First-principles data

Q: What does DFT (PBEsol) give for the band of the O-H stretch of hydrogen-bonded OH bonded to Si (mixed with the antisymmetric C-H stretch of CH3 bonded to N; C-H stretch of CH3 bonded to N; the lower in wavenumber of 2 such; one mode per cell) at the reacting site before the step O-Mo(NMe2)3* → O-MoH(NMe2)2* + MeN=CH2 (earlier: Mo(NMe2)4 binds at O-H and loses NMe2 as HNMe2) on (101)-oriented alpha-cristobalite SiO₂ with 4.9 Q3 Si-OH surface sites per nm² (slab model with a cell area of 1.6 nm²)?
A: The mean bond length ⟨r⟩ of the stretching bonds is 1.037 Å.